When O vacancy with added F near the amorphous SiO$_2$/amorphous InGaZnO$_4$ interface (3.1 Å into the a-InGaZnO$_4$ from interface 2) is calculated with r2SCAN meta-GGA (remark: one site in one model; not checked against measurements), the binding energy of F relative to interstitial F at 5.1 Å into the amorphous InGaZnO$_4$, positive for bound, E$_F$ at the a-InGaZnO$_4$ CBM is 2.21 eV.